Simulation summary

## ScAuCs2H6 (space group Cm)
PBEsol results
hole effective mass (harmonic mean over directions): 2.388 m_0

## GaAl3O4 (space group C2)
LDA results
hole effective mass (harmonic mean over directions): 1.122 m_0

## YSbO3 (space group R3m)
PBEsol results
hole effective mass (harmonic mean over directions): 2.099 m_0
Voigt–Reuss–Hill shear modulus: 23.95 GPa
Young's modulus E in the Hill approximation: 64.49 GPa
elastic stiffness coefficient c11: 146.3 GPa
elastic stiffness coefficient c12: 91.10 GPa

## Zn2Be2STe3 (space group P-4m2)
r2SCAN results
hole effective mass (harmonic mean over directions): 0.308 m_0

## TlLi2PO4 (space group I-42m)
LDA results
remark: doubtful
hole effective mass (harmonic mean over directions): 0.874 m_0

## PbCd4S3Te2 (space group R3m)
TASK results
hole effective mass (harmonic mean over directions): 0.401 m_0

## GaPSiSe (space group P3m1)
r2SCAN+rVV10 results
hole effective mass (harmonic mean over directions): 0.359 m_0

## PbCd4Se5 (space group Imm2)
PBEsol+D3(BJ) results
hole effective mass (harmonic mean over directions): 2.925 m_0

## InSeF (space group P63mc)
SCAN results
hole effective mass (harmonic mean over directions): 0.168 m_0

## Cd3SrC4N8 (space group R-3m)
TASK results
remark: doubtful
hole effective mass (harmonic mean over directions): 0.812 m_0

## ZnCsAs (space group P4/nmm)
LMBJ results
remark: doubtful
hole effective mass (harmonic mean over directions): 0.437 m_0

## La2GaSbTe6 (space group Cm)
LDA results
remark: doubtful: the gap is so narrow that the bands may be inverted
hole effective mass (harmonic mean over directions): 0.478 m_0

## Zn3Cd2SeTe4 (space group R3m)
r2SCAN results
hole effective mass (harmonic mean over directions): 0.302 m_0

## CuAuNa2Se2 (space group C2/m)
r2SCAN+D3(BJ)-ATM results
hole effective mass (harmonic mean over directions): 0.799 m_0

## Au3AgBr3I (space group Cm)
PBEsol results
remark: doubtful
hole effective mass (harmonic mean over directions): 1.338 m_0

## AuAgN4Te2 (space group P-1)
r2SCAN+D3(BJ) results
remark: doubtful
hole effective mass (harmonic mean over directions): 2.000 m_0

## HfLi2I6 (space group R-3)
r2SCAN+D3(BJ) results
hole effective mass (harmonic mean over directions): 0.709 m_0

## Sr8N4Se (space group F-43m)
r2SCAN+D3(BJ)-ATM results
hole effective mass (harmonic mean over directions): 0.847 m_0

## VSrP2O8 (space group C2/m)
HSE12s results
remark: doubtful
hole effective mass (harmonic mean over directions): 2.550 m_0

## Cs2SeF2Cl4 (space group I4/mmm)
LDA results
hole effective mass (harmonic mean over directions): 1.171 m_0

## Ba2Bi2O2Te3 (space group C2/m)
r2SCAN+D3(BJ) results
hole effective mass (harmonic mean over directions): 0.338 m_0

## LiNa2CuO2 (space group I4/mmm)
AM05 results
remark: doubtful
hole effective mass (harmonic mean over directions): 2.551 m_0

## Sr2TeI2 (space group R-3m)
LDA results
hole effective mass (harmonic mean over directions): 0.530 m_0

## NaAlSe2 (space group C2)
LDA results
hole effective mass (harmonic mean over directions): 1.555 m_0